At the CHGNet 0.3.0 (machine-learned potential) level, beta-tridymite SiO2 (P63/mmc) ([0001]–[1-100] shear strain: +2.25%) shows an energy relative to the unstrained cell of 1.067 meV/atom and a shear stress of 0.883 GPa. At the SevenNet-l3i5 (machine-learned potential) level, In3PAs2 (I-4m2) ((001) biaxial strain, ε = +3%) shows an energy relative to the unstrained cell of 11.65 meV/atom and a mean in-plane stress, positive in tension of 2.134 GPa. According to DFT-PBE, MgPb (P4/mmm) (+3.6% biaxial strain in the (001) plane) (remark: doubtful) has an energy relative to the unstrained cell of 4.844 meV/atom. At the MACE-MPA-0 (machine-learned potential) level, hexagonal La2O2S (P-3m1) (under uniaxial strain of +1.2% in the [0001] direction) shows an energy relative to the unstrained cell of 1.111 meV/atom and a uniaxial stress, positive in tension of 1.497 GPa. According to MACE-MPA-0 (machine-learned potential), Ba3Ti2SnO9 (Cmmm) ((001) biaxial strain, ε = +2%) has an energy relative to the unstrained cell of 9.069 meV/atom and a mean in-plane stress, positive in tension of 5.128 GPa. At the PET-OMat-S (machine-learned potential) level, spinel Ni3O4 ((001) biaxial strain, ε = +1%) shows an energy relative to the unstrained cell of 0.083 meV/atom and a mean in-plane stress, positive in tension of 0.502 GPa. According to PET-OMat-S (machine-learned potential), PdNiSi (P-62m) (under uniaxial strain of +1.5% in the [0001] direction) has an energy relative to the unstrained cell of 0.693 meV/atom and a uniaxial stress, positive in tension of 1.213 GPa. At the PET-OMat-S (machine-learned potential) level, TaWSi2C4 (P3m1) (-2.4% biaxial strain in the (0001) plane, other dimensions held) shows an energy relative to the unstrained cell of 20.44 meV/atom and a mean in-plane stress, positive in tension of -11.67 GPa. According to DFT-PBEsol, Mn2SSe (R-3m) ((0001) biaxial strain, ε = +4.5%) (remark: doubtful) has an energy relative to the unstrained cell of 25.82 meV/atom. At the MEAM (force field) level, NiPt (R-3m) ((0001) biaxial strain, ε = +1%) shows an energy relative to the unstrained cell of 3.031 meV/atom and a mean in-plane stress, positive in tension of 3.578 GPa. At the DFT-PBE level, Mg2CdPb (Pmm2) ((100) biaxial strain, ε = -3%) (remark: doubtful) shows an energy relative to the unstrained cell of 6.206 meV/atom. At the MACE-MPA-0+D3(BJ) (machine-learned potential) level, LaScTa2O8 (Cm) ((001) biaxial strain, ε = +0.75%) shows an energy relative to the unstrained cell of 1.129 meV/atom and a mean in-plane stress, positive in tension of 1.775 GPa. According to PBE+D3(BJ), Cu4OS (P-43m) (+2% axial strain along [111] at fixed cross-section) has an energy relative to the unstrained cell of 1.734 meV/atom and a uniaxial stress, positive in tension of 1.746 GPa. According to RPBE, Al2NP (P3m1) (+2.4% biaxial (0001) strain at constant perpendicular cell length) has an energy relative to the unstrained cell of 12.82 meV/atom and a mean in-plane stress, positive in tension of 5.307 GPa. At the SevenNet-0+D3(BJ) (machine-learned potential) level, ZnHgI4 (P-4m2) (-2.4% axial strain along [100] at fixed cross-section) shows an energy relative to the unstrained cell of 2.242 meV/atom and a uniaxial stress, positive in tension of -0.810 GPa. At the DFT-r2SCAN level, α-Mg3Sb2 ((11-20) biaxial strain, ε = -0.5%) shows an energy relative to the unstrained cell of 0.349 meV/atom and a mean in-plane stress, positive in tension of -0.419 GPa.